sigma-9 (114)[1-10] symmetric tilt grain boundary in bcc Mo containing Ir, solute swapped for a Mo atom 1.9 Å from the plane of the boundary, one per 0.84 nm² of boundary area by r²SCAN (remark: this method missed its lab check) → energy of the segregated solute minus that of the solute on a substitutional site in bulk Mo -0.79 eV